Formula  Symmetry  System  Method  Result
Al3Ti2Zn  Cmmm  spin-orbit: if heavy  DFT-r2SCAN  resistivity at 300 K of a square wire 8 nm wide in r2SCAN, with any correction for spin-orbit coupling 23.8 μΩ cm
Ag2LiPd2  P6_3/mmc  spin-orbit: if heavy  DFT-r2SCAN  resistivity at 300 K of a square wire 8 nm wide in r2SCAN, with any correction for spin-orbit coupling 8.3 μΩ cm
B10Be2ScZr5  Amm2  spin-orbit: if heavy  DFT-r2SCAN  resistivity at 300 K of a square wire 8 nm wide in r2SCAN, with any correction for spin-orbit coupling 21.1 μΩ cm
AlMg3Rh4  R-3m  -  DFT-r2SCAN  resistivity at 300 K of a square wire 8 nm wide in r2SCAN, with any correction for spin-orbit coupling 16.2 μΩ cm; Drude lifetime of the electrons at 300 K in r2SCAN, with any correction for spin-orbit coupling 26.3 fs; phonon-limited resistivity at 77 K by Ziman's formula in r2SCAN, with any correction for spin-orbit coupling 0.71 μΩ cm; plasma energy in r2SCAN, with any correction for spin-orbit coupling 6.35 eV; rise of the phonon-limited resistivity with temperature at 300 K in r2SCAN, with any correction for spin-orbit coupling 0.367 % per K; ratio of the highest to the lowest resistivity by direction in r2SCAN, with any correction for spin-orbit coupling 1.09